DFT results

Compound  Symmetry  System  Theory  Remark  in-plane (⊥ c) lattice thermal conductivity at 300 K [W/(m·K)]  Lattice contribution to the thermal conductivity in the c direction at 300 K [W/(m·K)]
4H-SiC  P63mc  Sb substituting for Si (Sb_Si), 4H polytype, hexagonal (h) Si site, charge +1, no free-carrier scattering, 1e20 defects/cm³  PBEsol (partly with r²SCAN force constants) + T-matrix and Boltzmann transport  the same calculation in r2SCAN missed its lab check on dopants that give free carriers; the defect's scattering is probably a little low; from a small supercell, whose images affect the defect strongly  164  145